First-principles data

magnesium iridium boride Mg8Ir4B (Fd-3m) | r2SCAN | colour CIELAB (L*): 82 | colour CIELAB (a*): -2 | colour CIELAB (b*): 3 | colour CIELAB (C*): 4
tantalum manganese boride Ta3MnB7 (Cmcm) | r2SCAN | colour CIELAB (L*): 81 | colour CIELAB (a*): 0.00 | colour CIELAB (b*): 4 | colour CIELAB (C*): 4
intermetallic Y2Pt3CuGa4 (P-4m2) | r2SCAN | colour CIELAB (L*): 80 | colour CIELAB (a*): 4 | colour CIELAB (b*): 13 | colour CIELAB (C*): 13
intermetallic CoIr2Zn (R3m) | r2SCAN | colour CIELAB (L*): 84 | colour CIELAB (a*): -1 | colour CIELAB (b*): 2 | colour CIELAB (C*): 2
intermetallic Hf2Ni2Sn (P4/mbm) | r2SCAN | colour CIELAB (L*): 78 | colour CIELAB (a*): 0.00 | colour CIELAB (b*): 3 | colour CIELAB (C*): 3
La3Pd8Au (R3m) | r2SCAN | colour CIELAB (L*): 78 | colour CIELAB (a*): -2 | colour CIELAB (b*): 1 | colour CIELAB (C*): 2
intermetallic Nb6VCr (I4/mmm) | r2SCAN | colour CIELAB (L*): 83 | colour CIELAB (a*): -1 | colour CIELAB (b*): 4 | colour CIELAB (C*): 4
Ba3Sn4Bi4 (Immm) | r2SCAN+rVV10 | colour CIELAB (L*): 78 | colour CIELAB (a*): 0.00 | colour CIELAB (b*): 1 | colour CIELAB (C*): 1
La3Se2S (Immm) | r2SCAN+rVV10 | colour CIELAB (L*): 57 | colour CIELAB (a*): 17 | colour CIELAB (b*): 9 | colour CIELAB (C*): 19
intermetallic YCu11Zn (C2/m) | r2SCAN | colour CIELAB (L*): 83 | colour CIELAB (a*): 4 | colour CIELAB (b*): 4 | colour CIELAB (C*): 6
intermetallic Cu5Au2Ga (I4/mmm) | r2SCAN | colour CIELAB (L*): 86 | colour CIELAB (a*): 5 | colour CIELAB (b*): 17 | colour CIELAB (C*): 17
tantalum niobium selenide Ta2NbSe6 (C2/m) | r2SCAN+rVV10 | colour CIELAB (L*): 70 | colour CIELAB (a*): -5 | colour CIELAB (b*): 24 | colour CIELAB (C*): 24
intermetallic LaZnIn5 (P4/mmm) | r2SCAN | colour CIELAB (L*): 88 | colour CIELAB (a*): 0.00 | colour CIELAB (b*): 6 | colour CIELAB (C*): 6
intermetallic Sc2HfPt2 (P4/mbm) | r2SCAN | colour CIELAB (L*): 80 | colour CIELAB (a*): -3 | colour CIELAB (b*): 10 | colour CIELAB (C*): 11
niobium vanadium nickel phosphide Nb4VNi4P4 (I4/m) | r2SCAN | colour CIELAB (L*): 77 | colour CIELAB (a*): 1 | colour CIELAB (b*): 2 | colour CIELAB (C*): 2
intermetallic SrCu3 (Pmmn) | r2SCAN | colour CIELAB (L*): 83 | colour CIELAB (a*): 1 | colour CIELAB (b*): 11 | colour CIELAB (C*): 11